[r²SCAN] YTl2 (Imma): calculated band gap = 0.00 eV
[r2SCANh] PoO2 (Fm-3m): calculated band gap = 2.57 eV
[GGA-PBE] Sc4O (Pm-3m): calculated band gap = 0.00 eV
[r2SCAN+U+rVV10] CaInMnO₄ (P2₁): calculated band gap = 2.14 eV
[an optimally tuned hybrid with spin-orbit coupling] Li₂MgSe₄Si (I-4): calculated band gap = 4.77 eV
[r2SCANh] CaMg₂Sb₂ (P-3m1): calculated band gap = 1.60 eV
[r2SCAN+U] Ba2MnScO5 (Pbam): calculated band gap = 2.13 eV
[r2SCAN+U+rVV10] ClCrI₃V (C2/c): calculated band gap = 1.34 eV
[r2SCAN+rVV10] Ag3TeBr (R32): calculated band gap = 0.96 eV
[rev-vdW-DF2] P₂S₄Se₂Sn (P1): calculated band gap = 0.76 eV
[HSE] GeS₄Sr₂ (P2₁/m): calculated band gap = 3.44 eV
[HSE] Br₁₂Li₅Tl₃ (P1): calculated band gap = 2.37 eV
[an optimally tuned hybrid with spin-orbit coupling] SrH₂ (strontium hydride) (Fm-3m): calculated band gap = 3.06 eV
[r²SCAN] BeCa₂N₄Sc₂ (I4/mmm): calculated band gap = 0.61 eV
[HSE] rutile NiF2 (P42/mnm): calculated band gap = 5.98 eV [expt.: band gap = 9.0 eV]
[HSE] AgCl₃K (C2/m): calculated band gap = 0.00 eV